First-principles data

## zinc-blende GeSi, Re(Ge), ordered cell, defect charge -1
r2SCAN results
distance from Re to Si (the 4 nearest Si): 2.34 Å
stretching force constant between Re and Si (the 4 nearest Si): 12.3 eV/Å²